First-principles data

trigonal iron aluminum iridium oxide (FeAlIrO6) in P-31c, Ir-193 Mossbauer data by r2SCAN => δ(Ir) relative to metallic Ir 0.78 mm/s
tetragonal TiAuZn6 intermetallic in P4/mmm by r2SCAN => Bader volume averaged over Ti sites 11.4 Å3, Bader volume averaged over Au sites 20.8 Å3, Bader volume averaged over Zn sites 14.2 Å3
tetragonal strontium scandium bismuth arsenide (Sr2Sc2Bi2As) in I4/mmm by r2SCAN+rVV10 => perceptual lightness L* 69, colour parameter a* 0.00, CIELAB yellow-blue coordinate b* -5, metric chroma C*ab 5
monoclinic praseodymium niobium oxide (PrNb3O9) in P21/c by r2SCAN (remark: 4f levels left out) => calculated minimum direct band gap 3.51 eV
trigonal Ba6Pd2Ag intermetallic in P-31m by r2SCAN => Bader partial charge averaged over Ba sites 0.86 e, Bader partial charge averaged over Pd sites -1.75 e, Bader partial charge averaged over Ag sites -1.64 e
monoclinic sodium manganese zirconium telluride (Na2MnZr2Te6) in C2/m by r2SCAN+rVV10 => E_hull 26 meV/atom, cohesive energy Ec 3.95 eV per atom, ρ 5.25 g/cm^3, formation enthalpy with spin-orbit coupling -0.973 eV per atom
monoclinic Ba2Au3In2 intermetallic in C2/m by r2SCAN => ħω_p 2.27 eV, RMS Fermi velocity 3.78 ×10⁵ m/s, ρ0 × λ 39.8 ×10⁻¹⁶ Ω m², plasma frequency along the direction where it is lowest 1.58 eV, maximum plasma energy ħω_p 3.05 eV, figure of merit ρλ along the optimal transport axis 23.7 ×10⁻¹⁶ Ω m²
orthorhombic Sr2CaZn intermetallic in Imm2 by r2SCAN => E_form -0.05 eV per atom
monoclinic cesium magnesium cadmium selenide (Cs2MgCd2Se4) in C2/m by r2SCAN+rVV10 => Bader partial charge averaged over Cs sites 0.78 e, Bader partial charge averaged over Mg sites 1.67 e, Bader partial charge averaged over Cd sites 0.72 e, Bader partial charge averaged over Se sites -1.17 e
tetragonal Pd4Pt5Ga4 intermetallic in I4/m by r2SCAN => G 46.8 GPa, Young's modulus 130 GPa, Poisson ratio (ν) 0.39, ρ 14.5 g/cm^3, bulk modulus −V(∂P/∂V) 196 GPa, universal anisotropy 0.15
C9H8N2S in P43 by r2SCAN+rVV10 shifted to the HSE06 gap => lowest photon energy with direct absorption coefficient α_dir ≥ 1 μm⁻¹ 3.58 eV, calculated absorption threshold measured from the band-gap energy 0.02 eV, lowest photon energy with direct absorption coefficient α_dir ≥ 10 μm⁻¹ 3.59 eV, α_dir(589 nm) 0.00 per μm, theoretical maximum power conversion efficiency of a 0.5 μm thick solar cell from direct absorption 1.0 %
KGdW2O8 in C2/c by r2SCAN => hole effective mass at 2° from the c axis 3.5 m₀, hole effective mass at 2° from the normal to the bc plane 6.4 m₀, hole effective mass along b 30 m₀